Computed values

Compound & Space group & Functional & Lowest optical-branch frequency at the BZ center (negative for an imaginary mode) [cm^-1] \\
\hline
TiAg2 & P4/nmm & PET-OMat-S (machine-learned potential) & 62.65 \\